Compound; Symmetry; Theory; Result
BaFe2Cl8; C2/c; HSE; calculated smallest direct gap 3.70 eV
P2Te2S9; Cc, No. 9; r2SCAN+rVV10; "calculated smallest direct gap 1.60 eV; calculated E_gap with SO coupling 1.43 eV"
AgCdRhCl6; P-31c, No. 163; r²SCAN; calculated smallest direct gap 1.84 eV
Rb3Cu2PdF9; P-3m1; HSE; calculated smallest direct gap 2.80 eV
Cd3O2(SO4); P-1; HSE; "calculated smallest direct gap 3.29 eV; calculated E_gap with SO coupling 3.15 eV"
Ca3Zn(SeO3)4; I41/a, No. 88; HSE; "calculated smallest direct gap 5.80 eV; calculated E_gap with SO coupling 5.79 eV"
C14H11FN2O3; Cc, No. 9; HSE; "calculated smallest direct gap 2.56 eV; calculated E_gap with SO coupling 2.56 eV"
KYTeS; R3m, No. 160; HSE; "calculated smallest direct gap 2.94 eV; calculated E_gap with SO coupling 1.73 eV; calculated min. direct gap (incl. SOC) 2.86 eV"